PBEsol predicts that AlIn5P3As3 in Cm, #8 (remark: doubtful: it includes the strain energy of another functional's geometry) has an enthalpy of mixing ΔH_mix from the Cm end members In2PAs and Al2PAs of 13.55 meV/atom.

B3LYP predicts that Al5InP3As3 in Cm, #8 (remark: doubtful: it includes the strain energy of another functional's geometry) has an enthalpy of mixing ΔH_mix from the Cm end members In2PAs and Al2PAs of 10.72 meV/atom.